Computed values

formula, symmetry, system, theory, result
HfZrO4(010) surface, No. 11, 3.6 Å thick film, SevenNet-l3i5 (machine-learned potential), surface energy per unit area 0.8 J/m^2
Ge3Si3N8, No. 174, "B-on-Si substitution, 1/6 substitution", DFT-PBE, lattice parameter a 7.856 Å; lattice parameter c 2.998 Å; mean dopant-site bond length (CN = 4) 1.623 Å; volumetric strain based on volume per atom -2.373 %